{"compound": "rutile TiO2 with 2 V for Ti and 2 N for O in 8 formula units", "system": "lowest arrangement found, stress-free, space group P1, the ideal rutile cell's axes a ≤ b", "method": "DFT-LDA", "remark": "not checked against measurements; the cell is polar, so this may be a frozen ferroelectric's response; undoped rutile TiO2 comes out much too soft; includes local shifts around the defects", "P_ion (formal charges) [μC cm⁻²]": 35.9}
{"compound": "rutile TiO2 with 2 Al for Ti and 1 O vacancy in 16 formula units", "system": "lowest arrangement found, (100) film at +2% biaxial strain, space group P1, the ideal rutile cell's axes", "method": "r2SCAN+rVV10", "remark": "not checked against measurements; the rutile cell can't hold a distortion that may lower it; the cell is polar, so this may be a frozen ferroelectric's response; undoped rutile TiO2 comes out much too soft; includes local shifts around the defects", "P_ion (formal charges) [μC cm⁻²]": 13.7}
{"compound": "perovskite SrTiO₃ with 3 Sr replaced by Ba in a supercell of 4 formula units", "system": "lowest arrangement found, (001) film at -1% biaxial strain, space group Pm, pseudocubic axes a ≤ b", "method": "GGA-PBEsol", "remark": "not checked against measurements; functionals give different space groups; for one orientation of the dopants; the cell is polar, so this may be a frozen ferroelectric's response; omits the quantum motion that keeps real SrTiO3 non-polar; includes local shifts around the defects", "P_ion (formal charges) [μC cm⁻²]": 20.9}